r2SCAN meta-GGA gives a (011)-oriented Sc3RuRh2Ge3 surface (Amm2, #38) (outermost layer a half-occupied layer of Ge, subsurface Rh) a work function of 4.4 eV.

r²SCAN+rVV10 gives a hole trapped by its own lattice distortion in Nb3SBr7 (P3m1, #156) a trapping energy of 0.14 eV, a level above valence band of 0.38 eV, a distortion energy of 0.24 eV and a hopping barrier of 0.08 eV.

r²SCAN+rVV10 gives a disordered solid solution of AgGa(Te0.25S0.75)2 (I-42d, #122) a volume of 23 Å³/atom.

r2SCAN meta-GGA gives a (001)-oriented SrAu3In3 surface (Pmmn, #59) (outermost layer 2 In, subsurface Au and, on the other side, outermost layer Sr, subsurface In) a mean surface energy of 0.78 J/m² and a mean tensile surface stress averaged over directions of 0.8 N/m.

r2SCAN meta-GGA predicts that a (001)-oriented Ce2Ni5B4 surface (C2/m, #12) (outermost layer a half-occupied layer of Ni, subsurface Ce) has a tensile surface stress averaged over directions of 1.9 N/m.

r2SCAN meta-GGA gives a self-trapped hole in K2Sn(NH2)6 (R-3) a trapping energy of 0.64 eV, a level above valence band of 1.71 eV, a distortion energy of 1.07 eV and a hopping barrier of 0.24 eV.

r²SCAN+rVV10 with HSE06 band edges gives interstitial H in Li3TlTiS4 (P-43m) (in the growth that favours it most) a formation energy with Fermi level at valence band top (charge +1) of -0.29 eV, a formation energy with Fermi level at valence band top (charge 0) of 2.15 eV and a formation energy with Fermi level at valence band top (charge -1) of 4.37 eV.

r²SCAN with HSE06 band edges gives C_O in pseudowollastonite-type YSiO2N (C2/c, #15) (Wyckoff position 8f (0.16, 0.48, 0.7)) (remark: By its imaginary polar vibration the perfect crystal would distort at 0 K, and these numbers are for the undistorted form) an emission width at 300 K (hole capture at charge -2) of 0.69 eV.

r²SCAN+U gives a (110)-oriented Ni2Ge3O8 surface (C2/m, #12) (outermost layer O, subsurface O and Ni, from the bulk band edges) an electron affinity of 4.5 eV.

r²SCAN with HSE06 band edges predicts that V_O in CeHf3O8 (P-1, #2) (2i site at (0.07, 0.98, 0.62)) (remark: further charges may be stable) has a unpaired electrons (charge +2) of 0.00 and a unpaired electrons (charge +1) of 1.

r2SCAN meta-GGA predicts that a dilute Y solute in LaAlGe (I41md) (remark: it replaces La; with a chemical potential of -2.07 eV for the replaced atom) has a heat of solution from its element of -1.65 eV.

HSE06 hybrid DFT predicts that the F_i–F_i complex in bixbyite diindium trioxide (Ia-3, #206) (remark: F_i–F_i can rearrange into a lower defect; F_i can rearrange into a lower defect) has a binding energy (positive if they attract) (Fermi level at mid-gap) of -0.11 eV and a binding energy (positive if they attract) (Fermi level at the conduction band's bottom) of -0.21 eV.

r²SCAN+U gives a (011)-oriented nickel gallium oxide surface (Imma, #74) (outermost layer a half-occupied layer of Ni2Ga, subsurface O) a tensile surface stress averaged over directions of -5.8 N/m.

r²SCAN with HSE06 band edges predicts that Ta_Mo in Ag6Mo10O33 (P-1, #2) (2i site at (0.18, -0.0, 0.68), in equilibrium with the host's decomposition products) (remark: further charges may be stable) has a formation energy with Fermi level at valence band top (charge -1) of 2.80 eV.

r²SCAN with HSE06 band edges predicts that BaSn2O3 (C2/c, #15) has a p type limit above valence band of -0.16 eV.

r²SCAN+rVV10 gives GdPSe2S2 (P-1, #2) an exfoliation energy of 15.1 meV/Å², an exfoliation energy of 55 meV/atom, a layer ionisation energy of 6.65 eV and a layer electron affinity of 4.29 eV.

r²SCAN with HSE06 band edges predicts that V_Ag in AgAuIn2O4 (P-6m2, #187) (chemical potentials set by the host's decomposition products) has a formation energy with Fermi level in mid gap of 0.86 eV.

r2SCAN meta-GGA gives a (001)-oriented dicalcium cuprate surface (Immm, #71) (outermost layer O, subsurface Ca, from the bulk band edges) an electron affinity of 2.1 eV.

HSE06 hybrid DFT predicts that Al_Si in SiAs4Se8 (F-43m, #216) has a transition level above valence band (0/-1) of 0.01 eV and a transition level below conduction band (0/-1) of 1.02 eV.

r²SCAN+rVV10 predicts that a (310)-oriented AgTaO(SeO3)2 surface (Cmcm, #63) (outermost layer OSe (out of O2Se), subsurface 2 O, a half-occupied layer of Ag, Se, 2 O, O (out of O2Se) and Ta2O2) has a tensile surface stress averaged over directions of 0.1 N/m.

r2SCAN meta-GGA predicts that the (60-1) surface of CuMg4O5 (C2/m) (ending in CuMg4O5 over CuMg4O5) has an outer atoms move out from slab middle (O) of 0.05 Å, an outer atoms move out from slab middle (Mg) of -0.01 Å and an outer atoms move out from slab middle (Cu) of 0.09 Å.

r2SCAN meta-GGA predicts that the (20-1) surface of FeMo2S4 (C2/c) (ending in half a plane of S over Mo, Mo, half a plane of S, half a plane of S, 2 S and 2 S and, on the other side, ending in half a plane of S over half a plane of S, Fe, Fe, Mo, Mo, 2 S, half a plane of S, 2 S, 2 S, Mo, Mo, Fe, Fe, Mo, Mo, 2 S, 2 S and 2 S) has a mean surface energy of 0.81 J/m² and a mean tensile surface stress averaged over directions of 0.6 N/m.

HSE06 hybrid DFT gives a disordered solid solution of Bi2O2Te0.125Se0.875 (I4/mmm, #139) a theoretical gap bowing of 0.41 eV.

r²SCAN with HSE06 band edges gives F_O in SrZn2(AsO4)2 (P2_1/c, #14) (Wyckoff position 4e (0.42, 0.21, 0.57), at the chemical potential limit most favorable to the defect) a formation energy with Fermi level in mid gap of 0.96 eV.